Q: What does AM05 give for CoNiCu3 [R3m] (remark: doubtful: it includes the strain energy of another functional's geometry)?
A: The energy of formation is 0.07 eV/atom.

Q: What does OFR2 give for Ta2Mo2C3 [C2/m] (remark: doubtful: it includes the strain energy of another functional's geometry)?
A: The energy of formation is -0.44 eV/atom.

Q: What does PET-OMat-S (machine-learned potential) give for AuCu4 [I4/m]?
A: The energy of formation is -0.03 eV/atom.

Q: What does DFT-PBEsol give for Fe12GaGe3 [Imm2]?
A: The energy of formation is -0.13 eV/atom.

Q: What does DFT-HSE06 give for Ti4NO [I41md] (remark: doubtful: it includes the strain energy of another functional's geometry)?
A: The energy of formation is -1.64 eV/atom.

Q: What does DFT-PBEsol give for CoNi2B [Cmcm]?
A: The energy of formation is -0.20 eV/atom.

Q: What does SevenNet-0 (machine-learned potential) give for LaBS3 [P21/m]?
A: The energy of formation is -1.32 eV/atom.

Task: estimate the DFT-HSE06 result for Fe6PdPt3Ni4 [P1] (remark: doubtful: it includes the strain energy of another functional's geometry).
Answer: energy of formation -0.27 eV/atom

Task: estimate the r2SCAN+D3(BJ)+SOC result for Ti2TaNbC2 [P3m1].
Answer: energy of formation -0.70 eV/atom

Q: What does SG4 give for Ta5Nb5C2N3 [P3m1]?
A: The energy of formation is -0.82 eV/atom.

Task: estimate the DFT (LDA) result for HgZnSn2Sb4 [I-4] (remark: doubtful: it includes the strain energy of another functional's geometry).
Answer: energy of formation 0.03 eV/atom

Q: What does DFT-r2SCAN give for Ga6Al4As5P3Sb2 [C2]?
A: The energy of formation is -0.45 eV/atom.

Q: What does r2SCAN+SOC give for Y4ScAu5 [P4/mmm] (remark: doubtful: it includes the strain energy of another functional's geometry)?
A: The energy of formation is -0.95 eV/atom.

Task: estimate the DFT-HSE06 result for Zn2PAt [I-42d].
Answer: energy of formation -0.53 eV/atom

Q: What does mBEEF give for PtAg3 [R-3m] (remark: doubtful: it includes the strain energy of another functional's geometry)?
A: The energy of formation is 0.00 eV/atom.

Task: estimate the optPBE-vdW result for Ga3B2NP4 [R3m] (remark: doubtful: it includes the strain energy of another functional's geometry).
Answer: energy of formation -0.18 eV/atom

Task: estimate the r2SCAN+rVV10 result for WAlO4 [Cmmm].
Answer: energy of formation -2.71 eV/atom

Task: estimate the SG4 result for SrCa2PdAl3Ge2 [Amm2].
Answer: energy of formation -0.60 eV/atom

Q: What does DFT-r2SCAN give for Cd3HgSSe3 [Amm2]?
A: The energy of formation is -0.62 eV/atom.

Task: estimate the PET-OMAD-S+D3(BJ) (machine-learned potential) result for a sheet of AgPbI3 [Cmc21] (1 layer).
Answer: energy of formation -0.59 eV/atom

Task: estimate the r2SCAN+rVV10 result for Fe3CoNi12 [P4/mmm] (remark: doubtful: it includes the strain energy of another functional's geometry).
Answer: energy of formation -0.09 eV/atom

Q: What does GAM give for ScNiAl2 [Cmcm] (remark: doubtful: it includes the strain energy of another functional's geometry)?
A: The energy of formation is -0.48 eV/atom.

Task: estimate the DFT-PBEsol result for CeY2Cd9 [Immm].
Answer: energy of formation -0.27 eV/atom

Q: What does SevenNet-l3i5 (machine-learned potential) give for In2Ga2As3Sb [Cm]?
A: The energy of formation is -0.21 eV/atom.